Computed values

PtAl2 (Fm-3m, No. 225) (cubic fluorite, compressed along [110] with the remaining strain components free to relax) was studied in r2SCAN, where its true compressive stress (at 0.8% compressive strain) equals 0.96 GPa, its true compressive stress (at 2% compressive strain) equals 2.21 GPa, its true compressive stress (at 4% compressive strain) equals 3.38 GPa and its true compressive stress (at 5% compressive strain) equals 3.64 GPa.
AlAs (F-43m) (in compression along [111], other stresses relaxed) was studied in PBEsol, where its true compressive stress (at 0.8% compressive strain) equals 0.99 GPa, its true compressive stress (at 2% compressive strain) equals 2.50 GPa, its true compressive stress (at 4% compressive strain) equals 5.01 GPa, its true compressive stress (at 6% compressive strain) equals 7.48 GPa, its true compressive stress (at 8% compressive strain) equals 9.79 GPa and its true compressive stress (at 10% compressive strain) equals 12.1 GPa.
Within PBEsol, Al3Sc (Pm-3m) (L12 structure, in compression along [110], other stresses relaxed) (remark: past the first instability in r2SCAN) is found to have a true compressive stress (at 18% compressive strain) of 76.3 GPa, a true compressive stress (at 20% compressive strain) of 92.1 GPa, a true compressive stress (at 22% compressive strain) of 109.6 GPa, a true compressive stress (at 24% compressive strain) of 130.3 GPa, a true compressive stress (at 26% compressive strain) of 154.4 GPa and a true compressive stress (at 28% compressive strain) of 179.3 GPa.
WC (P-6m2) (WC-type structure, in compression along [0001], other stresses relaxed) was studied in PBEsol, where its true compressive stress (at 0.8% compressive strain) equals 7.41 GPa, its true compressive stress (at 2% compressive strain) equals 19.2 GPa, its true compressive stress (at 4% compressive strain) equals 40.4 GPa, its true compressive stress (at 6% compressive strain) equals 63.9 GPa, its true compressive stress (at 8% compressive strain) equals 89.4 GPa and its true compressive stress (at 10% compressive strain) equals 117.5 GPa.
TiAl (P4/mmm, No. 123) (L1₀, uniaxial compressive stress along [110], all other stress components zero) was studied in RPBE (remark: past the first instability in r2SCAN), where its true compressive stress (at 26% compressive strain) equals 106.5 GPa, its true compressive stress (at 28% compressive strain) equals 128.2 GPa and its true compressive stress (at 30% compressive strain) equals 157.7 GPa.